When a sheet of SnGe3Se4 (P21/m) (1 layer) is calculated with LDA (remark: doubtful: it includes the strain energy of another functional's geometry), the ΔE$_f$ is -0.14 eV per atom.
When LaYRu6Si4 (P6/mmm) is calculated with PET-MAD-S 1.6 (machine-learned potential), the ΔE$_f$ is -0.68 eV per atom.
We ran PBE on nickel monoaluminide (#191) (remark: doubtful: it includes the strain energy of another functional's geometry) and found that its ΔE$_f$ is -0.46 eV per atom. When NiAl (β, Pm-3m) is measured, the formation enthalpy is -118.5 kJ/mol.
We ran LDA on In$_4$Sb$_3$P (#215) and found that its ΔE$_f$ is -0.10 eV per atom.
We ran LDA on Bi5SbSe3Te3 (P3m1) and found that its ΔE$_f$ is -0.23 eV per atom.
We ran vdW-DF-C09 on Pt3Cd (Pm-3m) (remark: doubtful: it includes the strain energy of another functional's geometry) and found that its ΔE$_f$ is -0.19 eV per atom.
When CaPbZr2O6 (Pmm2) is calculated with PBEsol, the ΔE$_f$ is -2.93 eV per atom.
When InGaN$_2$ (indium gallium nitride) (#156) is calculated with PET-OMat-S (machine-learned potential), the ΔE$_f$ is -0.17 eV per atom.
When a sheet of In2GaSe3 (Cm) (1 layer) is calculated with LDA (remark: doubtful: it includes the strain energy of another functional's geometry), the ΔE$_f$ is -0.46 eV per atom.
We ran PBE on ScTaO4 (Pc) (remark: doubtful: it includes the strain energy of another functional's geometry) and found that its ΔE$_f$ is -3.13 eV per atom.
When NbW$_2$S$_5$Se (#8) is calculated with PET-OMAD-S (machine-learned potential) (remark: doubtful: it includes the strain energy of another functional's geometry), the ΔE$_f$ is -0.95 eV per atom.
We ran RPBE on FeNi$_2$O$_4$ (iron nickel oxide) (#227) (remark: doubtful: it includes the strain energy of another functional's geometry) and found that its ΔE$_f$ is -0.67 eV per atom.
We ran SevenNet-0 (machine-learned potential) on zinc blende SiGe and found that its ΔE$_f$ is -0.01 eV per atom.
We ran PBEsol on GaAlN2 (P3m1) and found that its ΔE$_f$ is -1.07 eV per atom.
When intermetallic BaCaMg$_2$Zn$_2$ (#38) is calculated with WC (remark: doubtful: it includes the strain energy of another functional's geometry), the ΔE$_f$ is -0.12 eV per atom.
We ran SevenNet-l3i5+D3(BJ) (machine-learned potential) on Y$_2$BiSbO$_7$ (#74) and found that its ΔE$_f$ is -2.46 eV per atom.